Simulation summary

Compound	Space group	Theory	Result
spinel CoRh$_{2}$O$_{4}$	-	r2SCAN+U	electron DOS effective mass 1.3 m₀; conduction band effective density of states N$_{c}$ at 300 K 3.7e+19 cm⁻³; energy separation to the next conduction band of the same spin 0.35 eV; m$_{h}$* 5.1 m₀; DOS effective mass m*$_{DOS}$ (holes) 22 m₀; effective density of states at the valence band edge at 300 K 2.6e+21 cm⁻³
Ba$_{3}$AlS$_{4}$Cl	Pnma, No. 62	r2SCAN+rVV10	electron DOS effective mass 0.85 m₀; conduction band effective density of states N$_{c}$ at 300 K 2e+19 cm⁻³; gap to the next-higher conduction band 0.14 eV; m$_{h}$* 1.6 m₀; DOS effective mass m*$_{DOS}$ (holes) 3.4 m₀; effective density of states at the valence band edge at 300 K 1.6e+20 cm⁻³
AlCr$_{5}$S$_{8}$	F$\bar{4}$3m, No. 216	r2SCAN meta-GGA	electron DOS effective mass 0.37 m₀; conduction band effective density of states N$_{c}$ at 300 K 5.7e+18 cm⁻³; energy separation to the next conduction band of the same spin 0.31 eV; energy of the opposite-spin conduction band minimum above the CBM 0.14 eV; m$_{h}$* 6.4 m₀; DOS effective mass m*$_{DOS}$ (holes) 16 m₀
VOF$_{2}$	P2$_{1}$/c, No. 14	r2SCAN+U	electron DOS effective mass 7.2 m₀; conduction band effective density of states N$_{c}$ at 300 K 4.9e+20 cm⁻³; energy separation to the next conduction band of the same spin 0.02 eV; m$_{h}$* 16 m₀; DOS effective mass m*$_{DOS}$ (holes) 28 m₀; effective density of states at the valence band edge at 300 K 3.8e+21 cm⁻³
Cu$_{2}$Sc$_{2}$Ge$_{4}$O$_{13}$	P2$_{1}$/m, No. 11	r2SCAN meta-GGA	electron DOS effective mass 21 m₀; conduction band effective density of states N$_{c}$ at 300 K 2.4e+21 cm⁻³; energy separation to the next conduction band of the same spin 0.00 eV; m$_{h}$* 16 m₀; DOS effective mass m*$_{DOS}$ (holes) 9.1 m₀; effective density of states at the valence band edge at 300 K 6.8e+20 cm⁻³
Li3TeI	P21/m	r2SCAN+rVV10	electron DOS effective mass 0.62 m₀; conduction band effective density of states N$_{c}$ at 300 K 1.2e+19 cm⁻³; gap to the next-higher conduction band 0.00 eV; m$_{h}$* 0.96 m₀; DOS effective mass m*$_{DOS}$ (holes) 2.1 m₀; effective density of states at the valence band edge at 300 K 7.7e+19 cm⁻³
HgH$_{2}$F$_{5}$	P1, No. 1	r2SCAN+rVV10	electron DOS effective mass 24 m₀; conduction band effective density of states N$_{c}$ at 300 K 3e+21 cm⁻³; energy separation to the next conduction band of the same spin 3.45 eV; DOS effective mass m*$_{DOS}$ (holes) 27 m₀; effective density of states at the valence band edge at 300 K 3.4e+21 cm⁻³; ΔE to next VB (same spin) 0.59 eV
Sr$_{2}$CaP$_{2}$	Cmc2$_{1}$, No. 36	r2SCAN+rVV10	electron DOS effective mass 0.52 m₀; conduction band effective density of states N$_{c}$ at 300 K 9.4e+18 cm⁻³; gap to the next-higher conduction band 0.73 eV; m$_{h}$* 0.71 m₀; DOS effective mass m*$_{DOS}$ (holes) 1.1 m₀; effective density of states at the valence band edge at 300 K 2.8e+19 cm⁻³
RbCdAsCl$_{6}$	P312, No. 149	r2SCAN+rVV10	electron DOS effective mass 2.6 m₀; conduction band effective density of states N$_{c}$ at 300 K 1.1e+20 cm⁻³; gap to the next-higher conduction band 0.27 eV; m$_{h}$* 21 m₀; DOS effective mass m*$_{DOS}$ (holes) 20 m₀; effective density of states at the valence band edge at 300 K 2.3e+21 cm⁻³
NaLa$_{2}$BiO$_{6}$	P2$_{1}$/c, No. 14	r2SCAN meta-GGA	electron DOS effective mass 1.1 m₀; conduction band effective density of states N$_{c}$ at 300 K 2.9e+19 cm⁻³; gap to the next-higher conduction band 0.21 eV; m$_{h}$* 4.0 m₀; DOS effective mass m*$_{DOS}$ (holes) 11 m₀; effective density of states at the valence band edge at 300 K 8.8e+20 cm⁻³
Rb$_{5}$EuMo$_{4}$O$_{16}$	P2/m, No. 10	r2SCAN meta-GGA	electron DOS effective mass 11 m₀; conduction band effective density of states N$_{c}$ at 300 K 8.7e+20 cm⁻³; energy separation to the next conduction band of the same spin 3.54 eV; energy of the opposite-spin conduction band minimum above the CBM 3.61 eV; m$_{h}$* 8.0 m₀; DOS effective mass m*$_{DOS}$ (holes) 5.6 m₀
Cs2UI4F2	C2/m	r2SCAN+U	electron DOS effective mass 22 m₀; conduction band effective density of states N$_{c}$ at 300 K 2.7e+21 cm⁻³; energy separation to the next conduction band of the same spin 0.00 eV; energy of the opposite-spin conduction band minimum above the CBM 0.59 eV; m$_{h}$* 2.7 m₀; DOS effective mass m*$_{DOS}$ (holes) 1.6 m₀
Na$_{3}$La$_{2}$CeS$_{6}$	C2/m, No. 12	r2SCAN+rVV10	electron DOS effective mass 1.2 m₀; conduction band effective density of states N$_{c}$ at 300 K 3.5e+19 cm⁻³; energy separation to the next conduction band of the same spin 0.09 eV; energy of the opposite-spin conduction band minimum above the CBM 0.06 eV; DOS effective mass m*$_{DOS}$ (holes) 20 m₀; effective density of states at the valence band edge at 300 K 2.2e+21 cm⁻³
Tl$_{4}$MoF$_{7}$	C2/m, No. 12	r2SCAN+U	electron DOS effective mass 2.4 m₀; conduction band effective density of states N$_{c}$ at 300 K 9.1e+19 cm⁻³; energy separation to the next conduction band of the same spin 0.01 eV; m$_{h}$* 21 m₀; DOS effective mass m*$_{DOS}$ (holes) 12 m₀; effective density of states at the valence band edge at 300 K 1.1e+21 cm⁻³
LaTaO$_{4}$	P2$_{1}$/c, No. 14	r2SCAN meta-GGA	electron DOS effective mass 1.8 m₀; conduction band effective density of states N$_{c}$ at 300 K 6.2e+19 cm⁻³; gap to the next-higher conduction band 0.93 eV; m$_{h}$* 2.8 m₀; DOS effective mass m*$_{DOS}$ (holes) 4.3 m₀; effective density of states at the valence band edge at 300 K 2.2e+20 cm⁻³
Ra$_{3}$Zr$_{2}$S$_{7}$	I4/mmm, No. 139	r2SCAN+rVV10	electron DOS effective mass 0.77 m₀; conduction band effective density of states N$_{c}$ at 300 K 1.7e+19 cm⁻³; gap to the next-higher conduction band 0.05 eV; m$_{h}$* 1.6 m₀; DOS effective mass m*$_{DOS}$ (holes) 2.5 m₀; effective density of states at the valence band edge at 300 K 9.9e+19 cm⁻³
Ra$_{2}$NBr	R$\bar{3}$m, No. 166	r2SCAN+rVV10	electron DOS effective mass 0.24 m₀; conduction band effective density of states N$_{c}$ at 300 K 3e+18 cm⁻³; gap to the next-higher conduction band 1.68 eV; m$_{h}$* 1.5 m₀; DOS effective mass m*$_{DOS}$ (holes) 4.0 m₀; effective density of states at the valence band edge at 300 K 2e+20 cm⁻³
NaCu$_{2}$F$_{6}$	C2/m, No. 12	r2SCAN meta-GGA	electron DOS effective mass 9.5 m₀; conduction band effective density of states N$_{c}$ at 300 K 7.3e+20 cm⁻³; energy separation to the next conduction band of the same spin 0.27 eV; energy of the opposite-spin conduction band minimum above the CBM 4.86 eV; m$_{h}$* 17 m₀; DOS effective mass m*$_{DOS}$ (holes) 14 m₀
Na$_{2}$CaUO$_{4}$	P2/m, No. 10	r2SCAN+U	electron DOS effective mass 6.3 m₀; conduction band effective density of states N$_{c}$ at 300 K 3.9e+20 cm⁻³; energy separation to the next conduction band of the same spin 0.00 eV; energy of the opposite-spin conduction band minimum above the CBM 0.28 eV; m$_{h}$* 7.8 m₀; DOS effective mass m*$_{DOS}$ (holes) 8.2 m₀
CaLuCuSe$_{3}$	Cmcm, No. 63	r2SCAN meta-GGA	electron DOS effective mass 0.82 m₀; conduction band effective density of states N$_{c}$ at 300 K 1.9e+19 cm⁻³; gap to the next-higher conduction band 0.36 eV; m$_{h}$* 0.88 m₀; DOS effective mass m*$_{DOS}$ (holes) 1.2 m₀; effective density of states at the valence band edge at 300 K 3.3e+19 cm⁻³
C$_{6}$H$_{6}$CrN$_{4}$S$_{2}$	P2$_{1}$2$_{1}$2$_{1}$, No. 19	r2SCAN+rVV10	electron DOS effective mass 3.5 m₀; conduction band effective density of states N$_{c}$ at 300 K 1.6e+20 cm⁻³; energy separation to the next conduction band of the same spin 0.00 eV; DOS effective mass m*$_{DOS}$ (holes) 18 m₀; effective density of states at the valence band edge at 300 K 2e+21 cm⁻³; ΔE to next VB (same spin) 0.00 eV
KCu$_{2}$H$_{3}$P$_{2}$O$_{8}$F$_{2}$	C2/m, No. 12	r2SCAN meta-GGA	electron DOS effective mass 23 m₀; conduction band effective density of states N$_{c}$ at 300 K 2.7e+21 cm⁻³; energy separation to the next conduction band of the same spin 2.82 eV; m$_{h}$* 6.5 m₀; DOS effective mass m*$_{DOS}$ (holes) 8.1 m₀; effective density of states at the valence band edge at 300 K 5.8e+20 cm⁻³
FeCr$_{2}$TiO$_{6}$	P1, No. 1	r2SCAN+U	electron DOS effective mass 7.0 m₀; conduction band effective density of states N$_{c}$ at 300 K 4.7e+20 cm⁻³; energy separation to the next conduction band of the same spin 0.02 eV; energy of the opposite-spin conduction band minimum above the CBM 0.04 eV; m$_{h}$* 23 m₀; DOS effective mass m*$_{DOS}$ (holes) 15 m₀
Ra$_{2}$PrBiO$_{6}$	R$\bar{3}$, No. 148	r2SCAN meta-GGA	electron DOS effective mass 0.90 m₀; conduction band effective density of states N$_{c}$ at 300 K 2.1e+19 cm⁻³; gap to the next-higher conduction band 3.58 eV; m$_{h}$* 3.9 m₀; DOS effective mass m*$_{DOS}$ (holes) 13 m₀; effective density of states at the valence band edge at 300 K 1.1e+21 cm⁻³
Rb$_{6}$CuF$_{12}$	R$\bar{3}$, No. 148	r2SCAN meta-GGA	electron DOS effective mass 6.7 m₀; conduction band effective density of states N$_{c}$ at 300 K 4.4e+20 cm⁻³; energy separation to the next conduction band of the same spin 0.00 eV; DOS effective mass m*$_{DOS}$ (holes) 22 m₀; effective density of states at the valence band edge at 300 K 2.6e+21 cm⁻³; ΔE to next VB (same spin) 0.00 eV
K$_{2}$NbOF$_{5}$	I4, No. 79	r2SCAN meta-GGA	electron DOS effective mass 24 m₀; conduction band effective density of states N$_{c}$ at 300 K 3e+21 cm⁻³; gap to the next-higher conduction band 0.75 eV; DOS effective mass m*$_{DOS}$ (holes) 46 m₀; effective density of states at the valence band edge at 300 K 7.9e+21 cm⁻³; energy separation between the two highest valence bands 0.12 eV
EuIrAgH$_{6}$	F$\bar{4}$3m, No. 216	r2SCAN meta-GGA	electron DOS effective mass 0.66 m₀; conduction band effective density of states N$_{c}$ at 300 K 1.4e+19 cm⁻³; energy separation to the next conduction band of the same spin 1.89 eV; energy of the opposite-spin conduction band minimum above the CBM 0.15 eV; ΔE to next VB (same spin) 0.00 eV; energy spacing ΔE between the α- and β-spin valence-band tops 2.95 eV
NaInGa2Cl8	P-3	r2SCAN+rVV10	electron DOS effective mass 1.4 m₀; conduction band effective density of states N$_{c}$ at 300 K 4.3e+19 cm⁻³; gap to the next-higher conduction band 0.28 eV; m$_{h}$* 5.3 m₀; DOS effective mass m*$_{DOS}$ (holes) 15 m₀; effective density of states at the valence band edge at 300 K 1.5e+21 cm⁻³
TlAl$_{3}$S$_{5}$	C2/m, No. 12	r2SCAN meta-GGA	electron DOS effective mass 2.3 m₀; conduction band effective density of states N$_{c}$ at 300 K 8.5e+19 cm⁻³; gap to the next-higher conduction band 0.01 eV; m$_{h}$* 0.98 m₀; DOS effective mass m*$_{DOS}$ (holes) 1.3 m₀; effective density of states at the valence band edge at 300 K 3.5e+19 cm⁻³
TlCu$_{2}$TaS$_{4}$	Ama2, No. 40	r2SCAN meta-GGA	electron DOS effective mass 3.3 m₀; conduction band effective density of states N$_{c}$ at 300 K 1.5e+20 cm⁻³; gap to the next-higher conduction band 0.00 eV; m$_{h}$* 1.7 m₀; DOS effective mass m*$_{DOS}$ (holes) 2.5 m₀; effective density of states at the valence band edge at 300 K 1e+20 cm⁻³
ordered Cs$_{1.5}$K$_{0.5}$Te	P$\bar{4}$m2, No. 115	r2SCAN+rVV10	electron DOS effective mass 0.33 m₀; conduction band effective density of states N$_{c}$ at 300 K 4.8e+18 cm⁻³; gap to the next-higher conduction band 0.56 eV; m$_{h}$* 2.7 m₀; DOS effective mass m*$_{DOS}$ (holes) 2.6 m₀; effective density of states at the valence band edge at 300 K 1e+20 cm⁻³
C9H8S3	P212121	r2SCAN+rVV10	electron DOS effective mass 5.5 m₀; conduction band effective density of states N$_{c}$ at 300 K 3.2e+20 cm⁻³; gap to the next-higher conduction band 0.00 eV; m$_{h}$* 19 m₀; DOS effective mass m*$_{DOS}$ (holes) 15 m₀; effective density of states at the valence band edge at 300 K 1.5e+21 cm⁻³